First-principles data

magnesium aluminate [Fd-3m] (spinel structure, in shear on (111) along [11-2], other stresses relaxed) was studied in r²SCAN (remark: past the first instability in r2SCAN), where its separation of the magnesium–oxygen neighbours most extended by the load when sheared to 35% strain equals 2.073 Å, its separation of the magnesium–oxygen neighbours most extended by the load when sheared to 38.5% strain equals 2.112 Å, its separation of the magnesium–oxygen neighbours most extended by the load when sheared to 42% strain equals 2.156 Å, its separation of the magnesium–oxygen neighbours most extended by the load when sheared to 45.5% strain equals 2.208 Å, its separation of the magnesium–oxygen neighbours most extended by the load when sheared to 49% strain equals 2.305 Å and its separation of the magnesium–oxygen neighbours most extended by the load when sheared to 50.7% strain equals 2.369 Å.